First-principles data

When a neutral Hf-on-Pt antisite (site 1 of 2) in HfPt4Se10 [P-3m1] (45-atom cell, from the pure elements) is calculated with MACE-MPA-0 (machine-learned potential) (remark: doubtful: it includes the strain energy of another functional's geometry), the formation enthalpy is -1.80 eV.
We ran GGA-PBEsol on CdSnAsSb [R3m] and found that its near-Fermi-level density of states (DOS, window half-width ≈ 0.2 eV) is 0.082 states/eV per atom, its Voigt–Reuss–Hill shear modulus is 16.88 GPa, its polycrystalline Young's modulus (Hill) is 45.03 GPa, its stiffness matrix element C11 is 79.29 GPa, its stiffness matrix element C12 is 41.20 GPa and its stiffness matrix element C13 is 23.92 GPa.
When an antimony-for-tellurium substitution in MgCu$_2$SnTe$_4$ [P-42m] (1 in 16) is calculated with HSE (remark: doubtful: it includes the strain energy of another functional's geometry), the substitution energy is 1.54 eV.
When MgCe [Pm-3m] is calculated with GGA-PBEsol, the cell length a is 3.770 angstrom, the theoretical density is 5.096 g/cm^3, the average nearest-neighbour interatomic distance is 3.265 angstrom and the minimum nearest-neighbour distance is 3.265 angstrom. Experiment gives MgCe (Pm-3m) a = 3.9 Å (CsCl type).
We ran r²SCAN on the (010) BeZnTe$_2$ surface [Pna2$_1$] (16.5 Å film) and found that its VBM depth below vacuum is 5.45 eV.
When the (010) Pb$_4$SnSe$_4$Te surface [Cm] (6.5 Å film) is calculated with r²SCAN, the surface energy σ is 0.43 J/m2.
We ran LDA on Pd$_2$Pt$_5$Au$_3$Ag [Cm] and found that its computed band-gap energy is 0.00 eV.
We ran r2SCAN+rVV10 on In7AlP2Sb6 [Pm] and found that its computed energy gap between occupied and unoccupied states is 0.000 eV.